DFT results

Task: estimate the DFT (r2SCAN) result for rhombohedral Ca3SiO5 (R3m).
Answer: electrons per atom (filled shells, Si 3p) 0.9, band centre from the valence band top (filled shells, Si 3p) -3.86 eV, electrons per atom (filled shells, O 2p) 5.3 and band centre from the valence band top (filled shells, O 2p) -1.98 eV